{"compound": "orthorhombic Co1 Rh1 Sc1 Sn1", "space_group": "#47", "method": "DFT-r2SCAN", "density [g/cm³]": 8.493, "mean distance to the nearest neighbour [Å]": 2.718, "mean distance from Co to its 8 nearest neighbours [Å]": 2.747, "mean distance from Rh to its 8 nearest neighbours [Å]": 2.747}
{"compound": "monoclinic K1 S4 Sn2", "space_group": "#8", "method": "DFT-HSE06", "density [g/cm³]": 3.180, "mean distance to the nearest neighbour [Å]": 2.508, "lattice constant a [Å]": 6.328, "lattice constant b [Å]": 18.41, "lattice constant c [Å]": 7.292, "β of the conventional cell [°]": 95.46}
{"compound": "monoclinic Ge1 Si2 Zr3", "space_group": "#15", "method": "DFT-r2SCAN", "density [g/cm³]": 6.196, "mean distance to the nearest neighbour [Å]": 2.604, "lattice constant a [Å]": 8.476, "lattice constant b [Å]": 10.00, "lattice constant c [Å]": 5.364, "β of the conventional cell [°]": 108.5}
{"compound": "H4MnSOCl2", "space_group": "C2", "method": "r2SCAN+D3(BJ)", "density [g/cm³]": 2.242, "mean distance to the nearest neighbour [Å]": 1.523, "lattice constant a [Å]": 7.006, "lattice constant b [Å]": 10.41, "lattice constant c [Å]": 3.624, "β of the conventional cell [°]": 94.51}
{"compound": "monoclinic Co8 Cr1 Fe3", "space_group": "#8", "method": "DFT-PBEsol", "remark": "doubtful", "density [g/cm³]": 9.139, "mean distance to the nearest neighbour [Å]": 2.438, "lattice constant a [Å]": 4.935, "lattice constant b [Å]": 7.978, "lattice constant c [Å]": 6.496, "β of the conventional cell [°]": 101.0}
{"compound": "triclinic Hf1 Si4 Zr1", "space_group": "#2", "method": "DFT-r2SCAN", "density [g/cm³]": 6.421, "mean distance to the nearest neighbour [Å]": 2.557, "lattice constant a [Å]": 5.181, "lattice constant b [Å]": 5.181, "lattice constant c [Å]": 7.587, "mean distance from Hf to its 10 nearest neighbours [Å]": 2.796}
{"compound": "triclinic Cl7 I1 Mo2 O2", "space_group": "#1", "method": "r2SCAN+rVV10", "density [g/cm³]": 3.433, "mean distance to the nearest neighbour [Å]": 2.131, "lattice constant a [Å]": 6.286, "lattice constant b [Å]": 6.496, "lattice constant c [Å]": 7.935, "mean distance from Cl to its nearest neighbour [Å]": 2.300}
{"compound": "tetragonal C3 N1 Nb4 Ru4", "space_group": "#107", "method": "DFT-r2SCAN", "density [g/cm³]": 9.380, "mean distance to the nearest neighbour [Å]": 2.076, "lattice constant a [Å]": 4.348, "lattice constant c [Å]": 15.47, "mean distance from N to its 6 nearest neighbours [Å]": 2.171, "mean distance from C to its 6 nearest neighbours [Å]": 2.159}